Computed values

crystal; symmetry; functional; result
La₂GeBi; Cmcm; r²SCAN+rVV10; "Bader partial charge averaged over La sites 1.43 e; Bader partial charge averaged over Ge sites -1.29 e; Bader partial charge averaged over Bi sites -1.56 e"
NaCaMoF₆; P-31c; r²SCAN+U; "Bader partial charge averaged over Na sites 0.92 e; Bader partial charge averaged over Ca sites 1.69 e; Bader partial charge averaged over Mo sites 2.15 e; Bader partial charge averaged over F sites -0.79 e"
AgIn₅Te₈; F-43m; r²SCAN+rVV10; "Bader partial charge averaged over Ag sites 0.16 e; Bader partial charge averaged over In sites 0.92 e; Bader partial charge averaged over Te sites -0.60 e"
Ca₂Ga₂O₂Se₃; P-3m1; r²SCAN+rVV10; "Bader partial charge averaged over Ca sites 1.54 e; Bader partial charge averaged over Ga sites 1.32 e; Bader partial charge averaged over O sites -1.38 e; Bader partial charge averaged over Se sites -0.99 e"
BaNiPdSn₂; I-4m2; r2SCAN; "Bader partial charge averaged over Ba sites 1.30 e; Bader partial charge averaged over Ni sites -0.38 e; Bader partial charge averaged over Pd sites -0.78 e; Bader partial charge averaged over Sn sites -0.07 e"
La₈MgHf₄O₂₀; Pm; r2SCAN; "Bader partial charge averaged over La sites 2.14 e; Bader partial charge averaged over Mg sites 0.88 e; Bader partial charge averaged over Hf sites 2.51 e; Bader partial charge averaged over O sites -1.40 e"
C₉H₉ClO₃; P2₁; r²SCAN+rVV10; "Bader partial charge averaged over C sites 0.30 e; Bader partial charge averaged over H sites 0.13 e; Bader partial charge averaged over O sites -1.21 e; Bader partial charge averaged over Cl sites -0.28 e"
Cs2TlVOF5; I4mm; r²SCAN+U; "Bader partial charge averaged over Cs sites 0.92 e; Bader partial charge averaged over Tl sites 0.87 e; Bader partial charge averaged over V sites 2.27 e; Bader partial charge averaged over O sites -1.00 e; Bader partial charge averaged over F sites -0.80 e"
MoTe2; C2/m; r²SCAN+rVV10; "Bader partial charge averaged over Mo sites 0.65 e; Bader partial charge averaged over Te sites -0.32 e"
Ag₈SiS₆; Pmn2₁; r2SCAN; "Bader partial charge averaged over Ag sites 0.39 e; Bader partial charge averaged over Si sites 2.66 e; Bader partial charge averaged over S sites -0.96 e"
Sc₃AgGa₂; P-3m1; r2SCAN; "Bader partial charge averaged over Sc sites 1.46 e; Bader partial charge averaged over Ag sites -1.36 e; Bader partial charge averaged over Ga sites -1.51 e"
Ba₂Au₃ZnGe₄; P-4m2; r2SCAN; "Bader partial charge averaged over Ba sites 1.30 e; Bader partial charge averaged over Au sites -0.85 e; Bader partial charge averaged over Zn sites 0.19 e; Bader partial charge averaged over Ge sites -0.06 e"
Ca(OH)I·4H₂O; P-1; r²SCAN+rVV10; "Bader partial charge averaged over Ca sites 1.67 e; Bader partial charge averaged over O sites -1.29 e; Bader partial charge averaged over H sites 0.61 e; Bader partial charge averaged over I sites -0.71 e"
IrZn₃; I4/mmm; r2SCAN; "Bader partial charge averaged over Ir sites -1.04 e; Bader partial charge averaged over Zn sites 0.35 e"
Cs₂TiH₄F₁₀; P2₁/c; r2SCAN; "Bader partial charge averaged over Cs sites 0.95 e; Bader partial charge averaged over Ti sites 2.55 e; Bader partial charge averaged over H sites 0.75 e; Bader partial charge averaged over F sites -0.75 e"
C16H14N4O4; P21/c; r²SCAN+rVV10; "Bader partial charge averaged over C sites 0.48 e; Bader partial charge averaged over H sites 0.19 e; Bader partial charge averaged over O sites -1.25 e; Bader partial charge averaged over N sites -1.34 e"